Calculated properties

Q: What does PET-OMat-S (machine-learned potential) give for A15 Nb$_3$Pt [Pm$\bar{3}$n]?
A: The ΔH$_f$ is -0.43 eV atom⁻¹.

Q: What does BEEF-vdW give for RuNiCo6 [Pmm2] (remark: doubtful: it includes the strain energy of another functional's geometry)?
A: The ΔH$_f$ is 0.09 eV atom⁻¹.

Q: What does DFT-PBEsol give for monoclinic Al$_2$Au$_6$Cu [C2/m]?
A: The ΔH$_f$ is -0.22 eV atom⁻¹.

Q: What does BEEF-vdW give for Cu3AuIn5Sn3 [Cm] (remark: doubtful: it includes the strain energy of another functional's geometry)?
A: The ΔH$_f$ is 0.00 eV atom⁻¹.

Task: estimate the DFT-HSE06 result for hexagonal In$_2$IrMg$_4$Pd [P$\bar{6}$m2].
Answer: ΔH$_f$ -0.46 eV atom⁻¹

Q: What does MACE-MPA-0 (machine-learned potential) give for Ta4ReS10 [Cm] (remark: doubtful: it includes the strain energy of another functional's geometry)?
A: The ΔH$_f$ is -0.94 eV atom⁻¹.

Task: estimate the DFT-r2SCAN result for orthorhombic Ge$_4$HfMo$_2$Nb$_3$ [Amm2].
Answer: ΔH$_f$ -0.42 eV atom⁻¹

Task: estimate the DFT (LDA) result for K2CdGeO4 [I-4] (remark: doubtful: it includes the strain energy of another functional's geometry).
Answer: ΔH$_f$ -1.84 eV atom⁻¹

Q: What does DFT-PBEsol give for AgPAsN [P1]?
A: The ΔH$_f$ is 0.11 eV atom⁻¹.

Task: estimate the DFT-r2SCAN result for orthorhombic AlAsGa$_2$N$_2$ [C222$_1$].
Answer: ΔH$_f$ -0.51 eV atom⁻¹

Q: What does DFT-PBEsol give for orthorhombic Bi$_3$Ga$_4$InP$_2$ [Imm2]?
A: The ΔH$_f$ is -0.03 eV atom⁻¹.

Task: estimate the DFT-r2SCAN result for tetragonal Ba$_2$CuF$_2$O$_2$ [I4/mmm].
Answer: ΔH$_f$ -2.88 eV atom⁻¹

Q: What does PBEsol+D3(BJ) give for GaAl4As2Sb3 [I-4m2] (remark: doubtful: it includes the strain energy of another functional's geometry)?
A: The ΔH$_f$ is -0.13 eV atom⁻¹.

Task: estimate the DFT-HSE06 result for tetragonal Be$_2$GeSb$_4$Si [I$\bar{4}$] (remark: doubtful: it includes the strain energy of another functional's geometry).
Answer: ΔH$_f$ 0.01 eV atom⁻¹

Q: What does DFT (LDA) give for tetragonal AlGeMn$_2$ [P4/mmm] (remark: doubtful: it includes the strain energy of another functional's geometry)?
A: The ΔH$_f$ is -0.07 eV atom⁻¹.

Q: What does MACE-MPA-0 (machine-learned potential) give for HfTa2Fe3 [P4/mmm]?
A: The ΔH$_f$ is -0.21 eV atom⁻¹.

Q: What does DFT-r2SCAN give for orthorhombic Pb$_2$S$_3$Sn [Immm] (input symmetry Immm)?
A: The ΔH$_f$ is -0.59 eV atom⁻¹.

Task: estimate the MACE-MPA-0 (machine-learned potential) result for orthorhombic B$_2$Ni$_3$Pd [Fmm2].
Answer: ΔH$_f$ -0.18 eV atom⁻¹

Task: estimate the RPA@r2SCAN result for Hf2PtNiSi2 [R3m].
Answer: ΔH$_f$ -0.84 eV atom⁻¹

Q: What does SCAN give for orthorhombic As$_3$Ga$_5$InSb$_3$ [Pmm2] (remark: doubtful: it includes the strain energy of another functional's geometry)?
A: The ΔH$_f$ is -0.23 eV atom⁻¹.

Task: estimate the rVV10 result for C8H8BrNS2 [P21].
Answer: ΔH$_f$ -0.10 eV atom⁻¹

Q: What does rev-vdW-DF2 give for monoclinic CoS$_6$V$_2$ [C2/m]?
A: The ΔH$_f$ is -0.82 eV atom⁻¹.

Task: estimate the DFT-HSE06 result for monoclinic Al$_2$Mg$_2$Zn [P2/m].
Answer: ΔH$_f$ 0.01 eV atom⁻¹

Task: estimate the DFT-PBEsol result for MgAgAlSe3 [Cm].
Answer: ΔH$_f$ -0.76 eV atom⁻¹